1. Au2O3 [Fdd2, no. 43], (010) facet, 12.8 Å film: GGA-PBEsol average nearest-neighbour interatomic distance 1.995 angstrom, separation of the film's two opposite outermost atomic planes 11.72 angstrom, minimum atomic pair distance r_min 1.967 angstrom
2. Li8BC7 [P-1, no. 2], middle pair: GGA-PBEsol calculated width of the largest electronic gap close to E_F 2.257 eV, calculated E_gap (HOMO-LUMO) 2.257 eV
3. AlNbO4 [Pbcn, no. 60], (010) facet, 16.9 Å film: SevenNet-0 (machine-learned potential) γ_surf 1.02 J m⁻²
4. MnP-type PtSi, (001) facet, 8.9 Å film: r²SCAN γ_surf 1.61 J m⁻²
5. SiGe [Cm, no. 8], Ge-site As (next to 1 Ge and 3 Si), 1 in 18: GGA-PBEsol calculated width of the largest electronic gap close to E_F 0.368 eV, calculated E_gap (HOMO-LUMO) 0.000 eV; vs observed: Si0.5Ge0.5 (alloy, amorphous): optical gap 1.45 eV (film, hydrogenated a-Si,Ge:H, about 50 at.% Ge, glow discharge, Tauc plot)
6. MnCoPdNi [Pmm2, no. 25], (110) facet, 6.3 Å film: r²SCAN DOS near E_F (about ±0.2 eV) 0.615 states/eV per atom, spin polarization around the Fermi energy -54.15 %, highest spin magnetic moment among all atomic sites 3.900 μ_B
7. PdCdO3 [Cc], (010) surface, 14.2 Å film: GGA-PBE (remark: doubtful: it includes the strain energy of another functional's geometry) γ_surf 0.40 J m⁻²
8. YCo2Ge2 [I4/mmm], In substituting for Ge, 1 in 10: optB86b-vdW (remark: doubtful: the average over energy may be far from the value at the Fermi level itself, and can even change the other way) DOS near E_F (about ±0.4 eV) 0.674 states/eV per atom
9. Cd2MgSe3 [I-4m2, no. 119], (100) facet, 4.3 Å film: LDA VBM depth below vacuum 6.05 eV
10. TiMoS2Se2 [P3m1], neutral Mo interstitial, 24-atom cell, from the pure elements: rev-vdW-DF2 (remark: doubtful: it includes the strain energy of another functional's geometry) formation energy -1.05 eV
11. SnSi3O8 [Immm, no. 71], Sn-site Bi, 1 in 4: HSE06 calculated width of the largest electronic gap close to E_F 1.926 eV, calculated E_gap (HOMO-LUMO) 0.946 eV, net magnetic moment of the simulation cell (spin only) 1 μ_B, highest spin magnetic moment among all atomic sites 0.163 μ_B
12. Cu2GaInO4 [P-3m1, no. 164], neutral Ga vacancy, 32-atom cell: GGA-PBEsol net magnetic moment of the simulation cell (spin only) 3 μ_B, highest spin magnetic moment among all atomic sites 0.209 μ_B
13. Al2CS [P3m1, no. 156], (11-20) facet, 8.6 Å film: GGA-PBEsol E_vac − E_CBM 3.43 eV
14. In4Ga2Al3Sb3As6 [Cm, no. 8]: HSE06 (remark: doubtful: it includes the strain energy of another functional's geometry) Ga2AlSbAs2–In2AlSbAs2 mixing energy (P3m1 endmembers as reference) 3.417 meV atom⁻¹
15. MnZn [Pm-3m, no. 221]: GGA-PBE (remark: not the ground state; doubtful) spin polarization around the Fermi energy -32.84 %
16. PdNi5, (100) surface slab, about 8 Å thick ({110} on the underlying cubic axes), with Mn for the outermost Ni: GGA-PBEsol workfunction 3.84 eV